We ran r2SCAN+rVV10 on the reaction Ge-Se + H2O → Ge-OH + H-Se of one molecule with one Ge-Se bond in GeSe2 in the amorphous state (at one 2.4 Å bond picked as typical, with the attacked Ge bonded to 4 Se, and the leaving Se to 2 Ge at an angle of 101° to the bond, in the product) (remark: a learned potential made the glass) and found that its distance from the attacked Ge to the leaving Se is 4.22 Å, its distance from the attacked Ge to the molecule's O is 1.79 Å, its distance from the molecule's O to the transferred H is 3.57 Å and its distance from the leaving Se to the transferred H is 1.48 Å.